Calculated properties

compound  symmetry  case  theory  remark  result
OH⁻ attack on an In(OH)₂(H₂O)-OIn(OH)₂(H₂O) cluster representing In₂O₃ with In–O bond rupture in aqueous medium  -  1 M etchant, +3 explicit H2O, hydrolytic cleavage  LC-ωPBE-D3(BJ)/SMD//B3LYP-D4  this method missed its lab check; includes the metal's uptake of water; the metal may hold too few waters; forms with a further bridge, which can be much lower, were left out  free energy of the pre-reaction complex with respect to the isolated reactants at 25 °C -53.7 kJ/mol; ΔGPC relative to isolated reactants (T = 25 °C) -36.8 kJ/mol
3C-SiC  F-43m  Cl on C's site, net spin 0 μB at charge +3 and 1 μB at charge +2  DD-r²SCAN  such values missed their lab check  Eem for electron capture at q = +3 (vertical, if radiative) 0.81 eV; vertical excitation energy from the defect level to the CBM, initial charge state +2 1.09 eV; vertical emission energy for radiative hole capture at charge state +2 1.51 eV; vertical hole photoionization energy of the defect in charge state +3 1.79 eV
amorphous gallium zinc oxide with an atomic Ga:Zn ratio of 5:1  -  O atom (bonded to 3 Ga at 1.81 to 2.04 Å), quenched, defect-free, sample ID 8  r2SCAN  such values missed their lab check; a learned potential made the glass  ¹⁷O quadrupole coupling constant (C_Q) 5.48 MHz; EFG tensor asymmetry 0.42
surface reaction MoOCl(a) → MoO(a) + Cl(a) on the Si termination of Mo₃Si(110) in the presence of 14.8 preadsorbed Si atoms per nm²  -  slab cell with a surface area of 1.35 nm²  harmonic transition-state theory on r²SCAN+rVV10//rev-vdW-DF2  the same calculation in rev-vdW-DF2 missed its lab check on clean surfaces' barriers; an adsorbed state may be short-lived; the layer has a lower arrangement that the search missed; the surface itself rearranges  log10 of the forward rate constant in s⁻¹ at 200 °C 7.2; log10 of the forward rate constant in s⁻¹ at 300 °C 8.1; log10 of the forward rate constant in s⁻¹ at 400 °C 8.7
diffusion of the pair of substitutional Al and a vacancy on Ta sites along the Σ7 (21-30) twin boundary in WC-type TaN  -  -  r2SCAN  not checked against measurements; not relaxed in its magnetic state  ΔE_seg (reference: same defect in bulk TaN, negative = segregation favored) -1.44 eV
gas-phase abstraction Ru(EtCp)(dmpd) + F → Ru(cyclo[C(CHCH3)CHCHCHCH])(dmpd) + HF  -  dmpd: 2,4-dimethylpentadienyl  ωB97X-D3(BJ)  -  entropy of activation at 298 K and 1 bar (doublet pathway, from separated reactants) -119.1 J/(mol K); vibrational zero-point component of Δ‡H on the doublet PES referenced to the separated reactants -14.0 kJ/mol
N₂TaTi  I4₁/amd, tetragonal  Cd_{Ta}, ordered alloy  optB86b-vdW on r²SCAN geometries  not checked against measurements  Cd impurity formation energy, referenced to bulk Cd and bulk Ta 4.01 eV
amorphous As₂Se₃ network  -  reaction As-Se + HCl → As-Cl + H-Se of one molecule with one As-Se bond, at one 2.4 Å bond picked as typical, with the attacked As bonded to 3 Se, and the leaving Se to 1 Se and 1 As at an angle of 97° to the bond  rev-vdW-DF2 on r²SCAN+rVV10 geometries  barely checked against measurements; a learned potential made the glass; other bonds change too; probably about 0.2 eV too low, to judge by coupled cluster on molecules; the highest of 2 saddles; includes a lasting rearrangement of the glass  ETS (vs. free gas + empty glass) 0.64 eV
wurtzite Al₀.₆₇Sc₀.₃₃N(0001) thin-film capacitor with its top and bottom Pt(111) electrodes shorted together  -  8 cation planes, ordered alloy, rarer cation in zigzag chains, fcc Pt strained to fit, abrupt single-domain slab, outermost cation plane at the top interface entirely replaced by Hf, P pointing away from the top interface  r²SCAN+rVV10  the same calculation in HSE06 missed its lab check  electron injection barrier at the electrode from which the polarization points away 2.53 eV; electron barrier height for polarization directed toward the interface 1.94 eV; Φp (P pointing away from the interface) 0.47 eV; φBp at the interface where P points from the film into the electrode 1.06 eV
bare, unpassivated (111) Cu₂O  -  O atom (in C5HF6O2; bonded to C, and to Cu of the surface; one of 2 alike) of reacted hexafluoroacetylacetone (enol) (split into C5HF6O2 (on Cu) and H (on O)), θ = 0.81 nm⁻²  r²SCAN ΔSCF on r²SCAN+rVV10 geometries  not checked against measurements; another termination may be more stable; the surface is metastable, as it has a lower form; includes a rearrangement of the slab; other products may be lower; less sure, as electrons probably drifted into a level that the hole pulls down  core-level O 1s binding-energy shift relative to O bonded to C in gaseous Hhfac -1.55 eV; O 1s final-state (relaxation) shift relative to O bonded to C in gas-phase hfacH -2.08 eV
MgO  -  (Sc_{Mg}–Ga_{Mg}) defect complex, charge -1, spin 1/2, about C2v symmetry, nucleus: Sc with 6 O at 2.15 to 2.32 Å, part of the defect and with the most spin  HSE06  -  Voronoi spin population of the atom 0.674 electrons; l = 0 projected spin population in the atom's PAW sphere 0.007 electrons; p contribution to the site's PAW-sphere spin magnetisation 0.011 electrons; integrated d spin density inside the atomic PAW sphere 0.650 electrons
hexagonal GeO₂  -  (Al_{Ge}–Al_{Ge}) defect complex, charge -1, spin 1/2, about C1 symmetry, nucleus: Ge with 4 O at 1.70 to 1.75 Å, 4.35 Å from the atom with the most spin  HSE06  the isotropic part lacks core polarization  principal HFCC A(⁷³Ge), smallest in magnitude 0.50 MHz; intermediate-magnitude principal value of the ⁷³Ge hyperfine tensor 0.60 MHz; principal component of A(⁷³Ge) with the largest absolute value 0.62 MHz
reaction MoH2Cp2* → MoH2(Cp)* + (Cp)* on Si-terminated Mo5Si3(110)  -  -  r²SCAN+rVV10//rev-vdW-DF2  the same calculation in rev-vdW-DF2 missed its lab check; the saddle has no imaginary mode on a rigid slab; DFT didn't follow the whole path  activation barrier relative to the adsorbed reactant 0.36 eV; apparent activation barrier, referenced to the gas-phase reactant -1.34 eV
the reaction Si2Cl6* → 2 SiCl3* on Ni/Si-terminated NiSi(111) precovered with 1.9 (Cp) per nm²  -  1.54 nm² cell  RPBE//rev-vdW-DF2  the barrier may be too low, as DFT didn't follow the whole path; DFT didn't follow the whole path  apparent activation barrier, referenced to the gas-phase reactant 1.91 eV
GaN  -  Wᵢ, charge +2, spin 1, about Cs symmetry, nucleus: Ga with 4 N at 1.89 to 2.05 Å and 1 Ga at 2.62 Å, 3.25 Å from the atom with the most spin, mean of 2 alike  HSE06  the isotropic part lacks core polarization  ⁶⁹Ga A-tensor eigenvalue of least magnitude 31.0 MHz; ⁶⁹Ga principal hyperfine coupling constant (second largest in magnitude) 31.5 MHz; gallium-69 hyperfine parameter along the principal axis of strongest coupling 35.9 MHz
reaction IrCl(CO)₃* + Al* → Ir(CO)₃* + AlCl* on Ir(111) precovered with 11.6 Al per nm²  -  slab cell with a surface area of 1.03 nm²  r²SCAN+rVV10//rev-vdW-DF2  the same calculation in rev-vdW-DF2 missed its lab check on clean surfaces' barriers; the surface itself rearranges; an adsorbed state may be short-lived; it may split as it lands; the layer rearranges into a higher form than its reference, and a lower one may exist; the barrier may be too high, as the path starts above the reactants' lowest state; the search may have missed a lower arrangement of the layer; the path may rise further; only an estimate, as no saddle converged  Ea relative to separately adsorbed reactants 2.07 eV